When the orthorhombic GeSe(100)/trigonal SiO$_{2}$(01$\bar{1}$1) interface is calculated with r2SCAN+rVV10 with HSE06 band edges, the barrier height for holes going from the film to the substrate is 3.84 eV and the barrier height for electrons going from the substrate to the film is -2.70 eV.
When the tetragonal BiOCl(001)/cubic Cu$_{3}$NbSe$_{4}$(100) interface is calculated with r2SCAN+rVV10 with HSE06 band edges, the barrier height for holes going from the film to the substrate is -2.70 eV and the barrier height for electrons going from the substrate to the film is -1.48 eV.
When the cubic SrZrO$_{3}$(110)/t-HfO$_{2}$(100) interface is calculated with r2SCAN+rVV10 with HSE06 band edges, the barrier height for holes going from the film to the substrate is 0.201 eV and the barrier height for electrons going from the substrate to the film is -1.25 eV.
When P3121 BeF2(10-11) on Pm-3m RbCaF3(100) is calculated with r2SCAN+rVV10 with HSE06 band edges, the barrier height for holes going from the film to the substrate is -1.71 eV and the barrier height for electrons going from the substrate to the film is 0.635 eV.
We ran r2SCAN+rVV10 with HSE06 band edges on P213 ZrOS(110) on F-43m BP(110) and found that its barrier height for holes going from the film to the substrate is -1.66 eV and its barrier height for electrons going from the substrate to the film is -0.128 eV.
When the cubic ZnSe(110)/tetragonal AlGaAs$_{2}$(100) [zincblende (110)] interface is calculated with r2SCAN+rVV10 with HSE06 band edges, the barrier height for holes going from the film to the substrate is -0.869 eV and the barrier height for electrons going from the substrate to the film is -0.277 eV.
We ran r2SCAN+rVV10 with HSE06 band edges on P42/nmc HfO2(001) on P4mm BaTiO3(100) and found that its barrier height for holes going from the film to the substrate is -0.940 eV and its barrier height for electrons going from the substrate to the film is 2.08 eV.
We ran r2SCAN+rVV10 with HSE06 band edges on the B1 LiF(100)/sillenite-type Bi$_{12}$GeO$_{20}$(100) interface, lattice match 2 and found that its barrier height for holes going from the film to the substrate is -2.80 eV and its barrier height for electrons going from the substrate to the film is 5.68 eV.